First-principles data

According to LDA, NaLiAs₂Se₄ [No. 8] (uniaxial strain ε = +2% along [010]) has an electron effective mass of 0.14 m_e. According to LAK, Ba₂HfZrO₆ [No. 123] (remark: doubtful) has an electron effective mass of 0.56 m_e. At the LDA level, GaAlBN₃ [No. 8] (at a pressure of 16 GPa) shows an electron effective mass of 0.57 m_e. According to r²SCAN, SnHfSi2O8 [Imm2] (+1.6% biaxial strain in the (001) plane, other dimensions held) has an electron effective mass of 0.35 m_e. At the LDA level, Li₂TaNbO₆ [No. 146] (+1.6% (0001) biaxial strain) (remark: doubtful) shows an electron effective mass of 1.14 m_e. According to PBE, GaSc4Al2N7 [I4mm] (+2.25% biaxial strain in the (110) plane) has an electron effective mass of 0.25 m_e. According to PBEsol, Hf5SiN8 [F-43m] has an electron effective mass of 0.25 m_e. According to LDA, gamma-magnesium orthogermanate has an electron effective mass of 0.32 m_e. At the LDA level, K₃TaO₈ [No. 121] (-0.75% (001) biaxial strain) shows an electron effective mass of 1.47 m_e. According to PBEsol, MgZn₂O₃ [No. 36] (uniaxial strain ε = -1% along [010]) has an electron effective mass of 0.23 m_e. According to PBE, GaAlNP [No. 8] (-3% (010) biaxial strain) has an electron effective mass of 0.18 m_e. According to r²SCAN, CaHgC₂O₆ [No. 148] has an electron effective mass of 0.90 m_e. According to PBEsol, Ca₂Mg₂OF₆ [No. 59] (-2% (001) biaxial strain) has an electron effective mass of 0.51 m_e. At the PBEsol level, yttrium oxyselenide [No. 164] shows an electron effective mass of 0.62 m_e. At the PBE level, KAuBrI [No. 160] (at a pressure of 1.5 GPa) (remark: doubtful: the gap is so narrow that the bands may be inverted) shows an electron effective mass of 0.05 m_e. At the LDA level, magnesium metasilicate [No. 12] (+1% (001) biaxial strain) shows an electron effective mass of 0.38 m_e.